Computed values

rev-vdW-DF2//r2SCAN+rVV10 run on OH-terminated α-cristobalite SiO2(101) with 4.9 OH nm⁻² as single silanols, reaction O-Si(SiCl3)Cl2* + N2H4 → O-Si(SiCl3)Cl(NHNH2)* + HCl (co-reactant's ligand exchange; following O-H* + Si2Cl6 → O-Si(SiCl3)Cl2* + HCl; the grafted Si is bonded to one O of the surface; SiCl3 = trichlorosilyl), lateral cell size 1.63 nm² (remark: not checked against measurements) finished: adsorption energy before reaction (negative if bound) = -1.01 eV, reaction energy (from the separated reactants to the separated products) = 0.00 eV, reaction energy (from the separated reactants to the separated products, at the best site found) = -0.08 eV, reaction energy (from the separated reactants to the adsorbed products, before desorption) = -0.37 eV, desorption energy of the gaseous product = 0.37 eV
HSE06-D3(BJ)//r2SCAN+rVV10 run on Si(111) with a monolayer of Br (one on each outermost Si atom), etch step (*Si)3SiBr + MeOH(g) → (*Si)3Si(OCH3) + HBr(g) (MeOH replacing Br), 1.15 nm² slab model (remark: not checked against measurements) finished: adsorption energy before reaction (negative if bound) = -0.23 eV, reaction energy (from the separated reactants to the separated products) = 0.24 eV, reaction energy (from the separated reactants to the adsorbed products, before desorption) = 0.01 eV, desorption energy of the gaseous product = 0.23 eV
rev-vdW-DF2//r2SCAN+rVV10 run on otherwise hydrogen-terminated Ge(110) surface, reaction In(CH3)3(g) → In(CH3)2* + CH3* (dissociative adsorption) at two bonded surface atoms (bare Ge and bare Ge), lateral cell area of 1.36 nm² (remark: not checked against measurements) finished: adsorption energy before reaction (negative if bound) = -0.57 eV, reaction energy (from the separated reactants to the product) = -2.08 eV
r2SCAN+rVV10 run on bare monoclinic HfO2(-111), reaction AlMe2(OiPr) → AlMe(OiPr)* + Me* (dissociative adsorption), 1.31 nm² cell (remark: not checked against measurements) finished: adsorption energy before reaction (negative if bound) = -3.50 eV, reaction energy (from the separated reactants to the product) = -3.19 eV